Simulation summary

SiO2(101) (α-cristobalite) with a trimethylsilyl (TMS) coverage of 2.4 nm⁻², bound through O, and an OH coverage of 2.4 nm⁻², etch step (*O)Si(CH3)3 + HCl(g) + H2O(g) → (*O)SiCl(CH3)2 + CH4(g) + H2O(g) (HCl replacing CH3, with H2O as the proton's relay), 1.63 nm² cell by r2SCAN+rVV10 -> Bader charge of the reacting Si atom in the activated complex 3.04 e, Bader charge of the reacting C atom in the activated complex -0.78 e, Bader charge of the reacting Cl atom in the activated complex -0.79 e, Bader charge of the reacting O atom in the activated complex -1.19 e
OH-terminated amorphous HfO2 (6.7 OH nm⁻²), reaction HfCl4 → HfCl3* + Cl* at a full inhibitor layer of trimethoxy(propyl)silane (bound by Si(nPr)(OMe)3 + H* → SiC5H13O2* + CH4O; 2.5 per nm²), 1.19 nm² cell by HSE06-D3(BJ)//r2SCAN+rVV10 (remark: not checked against measurements; in the adsorbed product the ligand only bridges to the surface; one patch of a glass that a learned potential made) -> final-state energy with products adsorbed, relative to reactants at infinite separation -1.42 eV
hexagonal CdS, substitutional Mo impurity at the Cd site by r2SCAN+rVV10 (remark: the spin is unsure) -> number of unpaired electrons per defect of charge +2 2, number of unpaired electrons per defect of charge +1 3, on-site magnetic moment of Mo in the +2 charge state, integrated over the PAW sphere 1.57 Bohr magnetons, on-site magnetic moment of Mo in the +1 charge state, integrated over the PAW sphere 2.29 Bohr magnetons
H2O* → OH* + H* on Si-terminated CoSi2(111) with 16.1 Si/nm² preadsorbed, 1.12 nm² cell by optB88-vdW//rev-vdW-DF2 (remark: the same calculation in rev-vdW-DF2 missed its lab check on clean surfaces' barriers) -> activation barrier relative to the adsorbed reactant 0.30 eV, reverse activation energy relative to the separately adsorbed products 1.64 eV, saddle-point energy with respect to the gaseous reactant 0.11 eV
a-InGaZnO4 (cooling rate 3 K/ps), O atom (bonded to 2 In, 1 Ga and 1 Zn; 3.26 Å from the defect) at an O vacancy holding one H (charge -1; as H on metal; the missing O was bonded to 1 Ga and 2 Zn; nearest metals Ga at 1.8 Å, Zn at 2.0 Å, Zn at 2.7 Å, Ga at 3.0 Å and Ga at 3.3 Å) by DFT (r2SCAN) (remark: such values missed their lab check; a learned potential made the glass; metals trap two of the electrons, and in HSE06 such forms are almost never as stable as charge +1; includes a lasting rearrangement of the glass) -> ¹⁷O NMR quadrupolar coupling parameter C_Q 2.42 MHz, quadrupolar asymmetry 0.73
beta-Ga2O3 [C2/m], C on O's site, on the O site with 3 Ga neighbours at a mean 1.91 Å, net spin 0 μB at charge +2 and 1 μB at charge +1, in a metastable form at charge +1 by r2SCAN + one-dimensional multiphonon theory with HSE06 coupling (remark: one charge is never the lowest (negative U); the host also self-traps holes; the repulsion is overstated; such values missed their lab check badly, and real capture can be far faster) -> σp(T = 300 K) for direct multiphonon capture of a hole at a defect of charge +1 6.5e-21 cm²
amorphous In-Ga-Zn oxide (In:Ga:Zn = 2:1:1), O atom (bonded to 2 In, 1 Ga and 1 Zn; 2.66 Å from the defect) at an O vacancy (charge 0; the missing O was bonded to 1 In and 2 Ga; nearest metals Ga at 1.6 Å, Ga at 1.6 Å, In at 2.1 Å, Zn at 3.2 Å and In at 3.2 Å) by HSE06 on r2SCAN geometries (remark: such values missed their lab check; a learned potential made the glass) -> ¹⁷O NMR quadrupolar coupling parameter C_Q -2.08 MHz
cleavage of hydrogen from surface-bound CH3CHCH2, with CH3CHCH and H both staying adsorbed, on tetragonal MoSi2(112) terminated by silicon by optB88-vdW//rev-vdW-DF2 (remark: not checked against measurements) -> reaction energy with each species adsorbed separately 0.00 eV